DFT results

In2 La1 Rh2 (P4/nmm, #129) was studied in DFT (r2SCAN), where its 450 nm reflectance equals 56 %, its 550 nm reflectance equals 58 %, its 633 nm reflectance equals 57 % and its 650 nm reflectance equals 56 %.